When ScTiO (space group P4/nmm) is calculated with MACE-MPA-0 (machine-learned potential), the lowest optical phonon at the zone centre (negative if imaginary) is 135.6 cm⁻¹. We ran HSEsol on tetragonal HfIr (space group P4/mmm) and found that its lowest optical phonon at the zone centre (negative if imaginary) is 130.6 cm⁻¹.